DFT results

HSE06 predicts that a neutral O interstitial in CdZnIn4O8 [C2/m] (28-atom cell, from the pure elements) (remark: doubtful: it includes the strain energy of another functional's geometry) has a formation energy of 1.67 eV.
r2SCAN-L gives a neutral germanium-on-rhodium antisite (14-fold site) in rhombohedral Mg2Rh3Ge2 (magnesium rhodium germanide) [R-3m] (28-atom cell, from the pure elements) (remark: doubtful: it includes the strain energy of another functional's geometry) a formation energy of 1.97 eV.